crystal & case & functional & remark & result \\
\hline
amorphous Al2O3 with 7.2 OH/nm² & reaction CHO2* + H* → H2 + CO2* at a full inhibitor layer of HCOOH (bound by HCOOH + OH* → CHO2* + H2O; 4.5 per nm²), in-plane cell area 1.11 nm² & transition-state theory on r2SCAN+rVV10 & this method missed its lab check on layers' densities and losses; a product that is written as adsorbed lies loose; one patch of a glass that a learned potential made; other bonds change too; the initial surface has a lower form; the loss may only thin the layer; the slab has a lower form; with estimated vibrations & log10 of the net turnover frequency in s⁻¹ at 150 °C, neglecting competing reactions -10.6; log10 of the net turnover frequency in s⁻¹ at 250 °C, neglecting competing reactions -6.0; log10 of the net turnover frequency in s⁻¹ at 350 °C, neglecting competing reactions -2.9; log10 of the net turnover frequency in s⁻¹ at 450 °C, neglecting competing reactions -0.6 \\
methylated amorphous SiO2 (a model of SiOCH), with 2.8 Si-CH3 and 1.4 OH per nm², carrying the product of O-H* + Mo(NtBu)2(NMe2)2 → O-Mo(NtBu)2(NMe2)* + HNMe2 & reaction Mo(NtBu)2(NMe2)* + H2 → MoH(NtBu)(NHtBu)(NMe2)*, at a gas pressure of 10 Pa, in a 1.45 nm² simulation cell & transition-state theory on HSE06-D3(BJ)//r2SCAN+rVV10 & not checked against measurements; one patch of a glass that a learned potential made; the product can fall back, so it assumes a further step that takes 1 s; the reference surface relaxed to a lower form; the slab may have a lower form; with estimated vibrations & log10 of the net turnover frequency in s⁻¹ at 150 °C, neglecting competing reactions -15.3; log10 of the net turnover frequency in s⁻¹ at 250 °C, neglecting competing reactions -11.9; log10 of the net turnover frequency in s⁻¹ at 350 °C, neglecting competing reactions -11.0; log10 of the net turnover frequency in s⁻¹ at 450 °C, neglecting competing reactions -11.1 \\
clean Ru(0001) & reaction Si(OH)(OtBu)3 → Si(OH)(OtBu)2* + OtBu* (Si(OH)(OtBu)3 = tris(tert-butoxy)(hydroxy)silane), at a gas pressure of 10 Pa, in a 1.01 nm² simulation cell & transition-state theory on rev-vdW-DF2//r2SCAN+rVV10 & this method missed its lab check on sticking probabilities; crowded by its periodic images; the product can fall back, so it assumes a further step that takes 1 s & log10 of the net turnover frequency in s⁻¹ at 150 °C, neglecting competing reactions 4.2; log10 of the net turnover frequency in s⁻¹ at 250 °C, neglecting competing reactions 3.8; log10 of the net turnover frequency in s⁻¹ at 350 °C, neglecting competing reactions 0.9; log10 of the net turnover frequency in s⁻¹ at 450 °C, neglecting competing reactions -1.4 \\
β-Si3N4(0001) slab carrying 6.0 OH and 6.0 NH surface groups per nm² & reaction O-H* + Ru(tmm)(CO)3 → O-Ru(CO)3(tmm·H)* (Ru(tmm)(CO)3 = tricarbonyl(trimethylenemethane)ruthenium) at a full inhibitor layer of (dimethylamino)trimethylsilane (bound by SiMe3(NMe2) + H* → SiC3H9* + C2H7N; 2.0 per nm²), less one molecule per cell,, at a gas pressure of 10 Pa, in a 1.50 nm² simulation cell & transition-state theory on HSE06-D3(BJ)//r2SCAN+rVV10 & not checked against measurements; the product can fall back, so it assumes a further step that takes 1 s; the slab has a lower form; with estimated vibrations & log10 of the net turnover frequency in s⁻¹ at 150 °C, neglecting competing reactions -9.9; log10 of the net turnover frequency in s⁻¹ at 250 °C, neglecting competing reactions -9.8; log10 of the net turnover frequency in s⁻¹ at 350 °C, neglecting competing reactions -10.5 \\
amorphous InGaZnO4 with 6.9 OH/nm² & reaction HfCl4 → HfCl3* + Cl* at a full inhibitor layer of aniline (bound by aniline + OH* → C6H6N* + H2O; 4.3 per nm²), less one molecule per cell,, at a gas pressure of 10 Pa, in a 1.16 nm² simulation cell & transition-state theory on HSE06-D3(BJ)//r2SCAN+rVV10 & not checked against measurements; from a constrained structure, not a true saddle; one patch of a glass that a learned potential made; the product can fall back, so it assumes a further step that takes 1 s; the slab has a lower form; with estimated vibrations & log10 of the net turnover frequency in s⁻¹ at 150 °C, neglecting competing reactions -1.1; log10 of the net turnover frequency in s⁻¹ at 250 °C, neglecting competing reactions -2.2; log10 of the net turnover frequency in s⁻¹ at 350 °C, neglecting competing reactions -4.1 \\
Si0.5Ge0.5(100)-(2×1), with one Cl on each dimer atom & reaction SiH3Me → SiH2Me* + H* (SiH3Me = methylsilane), 1.22 nm² cell, gas at 10 Pa & transition-state theory on rev-vdW-DF2//r2SCAN+rVV10 & this method missed its lab check on sticking probabilities; one random arrangement of the alloy; the product can fall back, so it assumes a further step that takes 1 s; with estimated vibrations & log10 of the net turnover frequency in s⁻¹ at 150 °C, neglecting competing reactions -18.2; log10 of the net turnover frequency in s⁻¹ at 250 °C, neglecting competing reactions -17.0; log10 of the net turnover frequency in s⁻¹ at 350 °C, neglecting competing reactions -16.3; log10 of the net turnover frequency in s⁻¹ at 450 °C, neglecting competing reactions -15.7 \\
amorphous MoO3 with 4.1 OH per nm² (a model of molybdenum's native oxide) & reaction [C4H9O3P]H* + MoO2Cl2 → [C4H9O3P]MoO2Cl* + HCl at a full inhibitor layer of butylphosphonic acid (bound by BuPO3H2 + OH* → PC4H10O3* + H2O; 3.4 per nm²), less one molecule per cell,, 1.46 nm² cell, gas at 10 Pa & transition-state theory on r2SCAN+rVV10 & not checked against measurements; a structure isn't fully relaxed; from a constrained structure, not a true saddle; one patch of a glass that a learned potential made; the reference layer relaxed to a lower form; with estimated vibrations & log10 of the net turnover frequency in s⁻¹ at 250 °C, neglecting competing reactions -0.7; log10 of the net turnover frequency in s⁻¹ at 400 °C, neglecting competing reactions -0.8; log10 of the net turnover frequency in s⁻¹ at 550 °C, neglecting competing reactions -0.8 \\
bare (100) face of TiN & reaction RuO4 → RuO3* + O* at a full inhibitor layer of pyrrole (bound by pyrrole → C4H4N* + ½ H2; 3.9 per nm²), less one molecule per cell,, at a gas pressure of 10 Pa, in a 1.78 nm² simulation cell & transition-state theory on optB88-vdW//r2SCAN+rVV10 & not checked against measurements; an unconfirmed saddle; other bonds change too; the inhibitors move aside, over an unknown barrier; with estimated vibrations & log10 of the net turnover frequency in s⁻¹ at 150 °C, neglecting competing reactions 4.3; log10 of the net turnover frequency in s⁻¹ at 250 °C, neglecting competing reactions 4.3; log10 of the net turnover frequency in s⁻¹ at 350 °C, neglecting competing reactions 4.2 \\
Cu2O(100) with 5.6 bridging OH per 100 Å² (model for the native oxide on copper) & reaction O-H* + WF6 → O-WF5* + HF, at a gas pressure of 10 Pa, in a 1.43 nm² simulation cell & transition-state theory on HSE06-D3(BJ)//r2SCAN+rVV10 & r2SCAN+rVV10 missed its lab check on sticking probabilities & log10 of the net turnover frequency in s⁻¹ at 150 °C, neglecting competing reactions -0.9; log10 of the net turnover frequency in s⁻¹ at 250 °C, neglecting competing reactions -0.7; log10 of the net turnover frequency in s⁻¹ at 350 °C, neglecting competing reactions -0.6; log10 of the net turnover frequency in s⁻¹ at 450 °C, neglecting competing reactions -0.5 \\
bare W(110) & reaction Mo(C6H6)2 → C12H11Mo* + H* (by C-H scission) at a full inhibitor layer of acetylacetone (enol) (bound by Hacac → C5H7O2* + ½ H2; 2.7 per nm²), 1.48 nm² cell, gas at 10 Pa & transition-state theory on rev-vdW-DF2//r2SCAN+rVV10 & not checked against measurements; a structure isn't fully relaxed; assumes that the H is carried off; from a constrained structure, not a true saddle; the top may be a constrained point on the way into the layer; with estimated vibrations & log10 of the net turnover frequency in s⁻¹ at 150 °C, neglecting competing reactions -32.3; log10 of the net turnover frequency in s⁻¹ at 250 °C, neglecting competing reactions -26.4; log10 of the net turnover frequency in s⁻¹ at 350 °C, neglecting competing reactions -22.4 \\
amorphous WO3 with 4.1 OH/nm² (model of the native oxide on W) & reaction Ru(EtCp)2 → C14H17Ru* + H* (by C-H scission; Ru(EtCp)2 = bis(ethylcyclopentadienyl)ruthenium), at a gas pressure of 10 Pa, in a 1.46 nm² simulation cell & transition-state theory on optB88-vdW//r2SCAN+rVV10 & r2SCAN+rVV10 missed its lab check on sticking probabilities; a by-product's leaving isn't counted; a higher saddle may lie on the way; an unconfirmed saddle; an upper limit; one patch of a glass that a learned potential made; the product can fall back, so it assumes a further step that takes 1 s; with estimated vibrations & log10 of the net turnover frequency in s⁻¹ at 150 °C, neglecting competing reactions -17.8; log10 of the net turnover frequency in s⁻¹ at 250 °C, neglecting competing reactions -16.4; log10 of the net turnover frequency in s⁻¹ at 350 °C, neglecting competing reactions -16.0; log10 of the net turnover frequency in s⁻¹ at 450 °C, neglecting competing reactions -15.8 \\
Si(100)-(2×1) with H-Si-Si-H surface dimers (one H per dimer atom) & reaction Si-H* + Hf(MeCp)2Me2 → Si-Me* + HfH(MeCp)2Me (Hf(MeCp)2Me2 = dimethylbis(methylcyclopentadienyl)hafnium), at a gas pressure of 10 Pa, in a 1.18 nm² simulation cell & transition-state theory on ωB97M-V//r2SCAN+rVV10 & r2SCAN+rVV10 missed its lab check on sticking probabilities; crowded by its periodic images; with estimated vibrations & log10 of the net turnover frequency in s⁻¹ at 150 °C, neglecting competing reactions -9.6; log10 of the net turnover frequency in s⁻¹ at 250 °C, neglecting competing reactions -8.2; log10 of the net turnover frequency in s⁻¹ at 350 °C, neglecting competing reactions -7.2; log10 of the net turnover frequency in s⁻¹ at 450 °C, neglecting competing reactions -6.5 \\
amorphous Ta2O5 with 4.7 OH/nm² & reaction O-H* + Ru(EtCp)2 → O-Ru(EtCp)* + EtCpH (Ru(EtCp)2 = bis(ethylcyclopentadienyl)ruthenium) at a full inhibitor layer of butanethiol (bound by BuSH + OH* → C4H9S* + H2O; 3.1 per nm²), less one molecule per cell,, at a gas pressure of 10 Pa, in a 1.27 nm² simulation cell & transition-state theory on r2SCAN+rVV10 & not checked against measurements; no saddle was found; one patch of a glass that a learned potential made; the products lie above the transition state; the slab has a lower form; with estimated vibrations & log10 of the net turnover frequency in s⁻¹ at 150 °C, neglecting competing reactions -8.5; log10 of the net turnover frequency in s⁻¹ at 250 °C, neglecting competing reactions -5.2; log10 of the net turnover frequency in s⁻¹ at 350 °C, neglecting competing reactions -3.7 \\
amorphous TiO2 with 4.1 OH per nm², carrying the product of O-H* + Ru(EtCp)2 → O-Ru(EtCp)* + EtCpH & reaction Ru(EtCp)* + H2 → RuH(EtCp)* + H* (with that H on an atom that held the fragment), 1.46 nm² cell, gas at 10 Pa & transition-state theory on optB88-vdW//r2SCAN+rVV10 & not checked against measurements; includes a rearrangement of the surface; one patch of a glass that a learned potential made; the adsorbed molecule has a nearly broken bond; the product can fall back, so it assumes a further step that takes 1 s & log10 of the net turnover frequency in s⁻¹ at 150 °C, neglecting competing reactions -5.9; log10 of the net turnover frequency in s⁻¹ at 250 °C, neglecting competing reactions -6.8; log10 of the net turnover frequency in s⁻¹ at 350 °C, neglecting competing reactions -7.4; log10 of the net turnover frequency in s⁻¹ at 450 °C, neglecting competing reactions -7.8 \\
amorphous HfO2 with 6.7 OH per nm² & reaction [C2H5S]* + HfCl4 → Cl* + [C2H5S]HfCl3 at a full inhibitor layer of ethanethiol (bound by EtSH + OH* → C2H5S* + H2O; 3.3 per nm²), less one molecule per cell,, 1.19 nm² cell, gas at 10 Pa & transition-state theory on HSE06-D3(BJ)//r2SCAN+rVV10 & not checked against measurements; from a constrained structure, not a true saddle; in the adsorbed product the ligand only bridges to the surface; one patch of a glass that a learned potential made; the true top may be higher; with estimated vibrations & log10 of the net turnover frequency in s⁻¹ at 150 °C, neglecting competing reactions -7.5; log10 of the net turnover frequency in s⁻¹ at 250 °C, neglecting competing reactions -3.9; log10 of the net turnover frequency in s⁻¹ at 350 °C, neglecting competing reactions -0.1 \\
clean Cu(111) & reaction TaCl5 → TaCl4* + Cl* at a full inhibitor layer of aniline (bound by aniline → C6H6N* + ½ H2; 5.4 per nm²), at a gas pressure of 10 Pa, in a 1.48 nm² simulation cell & transition-state theory on r2SCAN+rVV10 & not checked against measurements; a surface atom is drawn up, over an unknown barrier; from a constrained structure, not a true saddle; its electronic state is in doubt; the final products' energy is unknown; with estimated vibrations & log10 of the net turnover frequency in s⁻¹ at 250 °C, neglecting competing reactions -22.3; log10 of the net turnover frequency in s⁻¹ at 400 °C, neglecting competing reactions -17.4; log10 of the net turnover frequency in s⁻¹ at 550 °C, neglecting competing reactions -14.2 \\
clean C54-TiSi2(001) surface & reaction Hf(NMe2)4 → Hf(NMe2)3* + NMe2* (Hf(NMe2)4 = tetrakis(dimethylamido)hafnium), at a gas pressure of 10 Pa, in a 1.57 nm² simulation cell & transition-state theory on r2SCAN+rVV10 & this method missed its lab check on sticking probabilities; the product can fall back, so it assumes a further step that takes 1 s; the slab has a lower form & log10 of the net turnover frequency in s⁻¹ at 150 °C, neglecting competing reactions 2.3; log10 of the net turnover frequency in s⁻¹ at 250 °C, neglecting competing reactions 2.0; log10 of the net turnover frequency in s⁻¹ at 350 °C, neglecting competing reactions 1.9; log10 of the net turnover frequency in s⁻¹ at 450 °C, neglecting competing reactions 1.7 \\
hydroxylated monoclinic ZrO2(-111) with 4.5 bridging OH nm⁻² & reaction O-[C3H9Si]* + MoO2Cl2 → O-MoO2Cl* + [C3H9Si]Cl at a full inhibitor layer of (dimethylamino)trimethylsilane (bound by SiMe3(NMe2) + H* → SiC3H9* + C2H7N; 3.0 per nm²), less one molecule per cell,, at a gas pressure of 10 Pa, in a 1.33 nm² simulation cell & transition-state theory on ωB97M-V//r2SCAN+rVV10 & not checked against measurements; with estimated vibrations & log10 of the net turnover frequency in s⁻¹ at 250 °C, neglecting competing reactions -0.2; log10 of the net turnover frequency in s⁻¹ at 400 °C, neglecting competing reactions 2.1; log10 of the net turnover frequency in s⁻¹ at 550 °C, neglecting competing reactions 1.6 \\
model of the native oxide film on cobalt, wurtzite CoO(0001) with bridging OH at a surface density of 5.7 nm⁻² & reaction [C4H9S]* + Hf(NMe2)4 → NMe2* + [C4H9S]Hf(NMe2)3 (Hf(NMe2)4 = tetrakis(dimethylamido)hafnium) at a full inhibitor layer of butanethiol (bound by BuSH + OH* → C4H9S* + H2O; 5.7 per nm²), at a gas pressure of 10 Pa, in a 1.40 nm² simulation cell & transition-state theory on HSE06-D3(BJ)//r2SCAN+rVV10 & not checked against measurements; from a constrained structure, not a true saddle; the final products' energy is unknown; with estimated vibrations & log10 of the net turnover frequency in s⁻¹ at 150 °C, neglecting competing reactions -93.6; log10 of the net turnover frequency in s⁻¹ at 250 °C, neglecting competing reactions -76.8; log10 of the net turnover frequency in s⁻¹ at 350 °C, neglecting competing reactions -65.3 \\
clean Mo(110) & reaction HfCl4 → HfCl3* + Cl* at a full inhibitor layer of ethanol (bound by EtOH → C2H5O* + ½ H2; 5.9 per nm²), at a gas pressure of 10 Pa, in a 1.54 nm² simulation cell & transition-state theory on r2SCAN+rVV10 & not checked against measurements; a higher saddle may lie on the way; from a constrained structure, not a true saddle; includes a rearrangement of the surface; the inhibitors move aside, over an unknown barrier; the top may be a constrained point on the way into the layer; with estimated vibrations & log10 of the net turnover frequency in s⁻¹ at 150 °C, neglecting competing reactions -6.4; log10 of the net turnover frequency in s⁻¹ at 250 °C, neglecting competing reactions -5.3; log10 of the net turnover frequency in s⁻¹ at 350 °C, neglecting competing reactions -4.5 \\